Y3Pd2Ga3Ge (P-62m, no. 189)
functional: LDA
electronic density of states near the Fermi level (within about 0.2 eV): 0.366 states/eV per atom

Zr2Rh2Ag (P4/mbm, no. 127), (100) surface, 11.2 Å thick film
functional: r²SCAN+SOC
remark: doubtful
electronic density of states near the Fermi level (within about 0.2 eV): 0.813 states/eV per atom

MgScAu2 (Fm-3m, no. 225)
functional: GGA-PBEsol
electronic density of states near the Fermi level (within about 0.2 eV): 0.508 states/eV per atom
mean Fermi velocity ⟨v_F⟩: 7.297 10⁵ m/s

Pd5Cu2Sb (I4/mmm, no. 139)
functional: optPBE-vdW
electronic density of states near the Fermi level (within about 0.2 eV): 0.440 states/eV per atom